{"compound": "first intermediate of aqueous H₂O₂-driven oxidation of the Si-Sn bond of SiH₂(OH)-SnH₃, a SiGeSn cluster model", "system": "3 further explicit waters, etchant at 1 mol/L, multistep oxidation; at this point: adduct", "method": "B3LYP-D4/C-PCM", "Si–Sn(leaving group) distance [Å]": 2.637}